{"compound": "ZnRu2B2", "space_group": "P4/mbm", "method": "MACE-MPA-0 (machine-learned potential)", "remark": "doubtful: the cell is unstable against strain in DFT", "K_0 [GPa]": 301}